DFT results

* solid Fe(thd)3, molecular crystal, space group C2/c, 4 formula units per primitive cell, hypothetical packing copied from the Sc analogue, an ordered model of a disordered crystal: r²SCAN+rVV10//rev-vdW-DF2 (remark: the same calculation in rev-vdW-DF2 missed its lab check on differences between like compounds) static sublimation energy (no vibrations) 160.4 kJ/mol, sublimation enthalpy at 298 K (estimated as the static energy minus 2RT) 155.4 kJ/mol
* Mo (molybdenum) [Im-3m], P_Mo at the (112) CTB: RPBE on r²SCAN geometries (remark: not checked against measurements) segregation energy (on the site nearest the fault plane, negative if bound) -0.125 eV, segregation energy (on the lowest site near the fault, negative if bound) -0.414 eV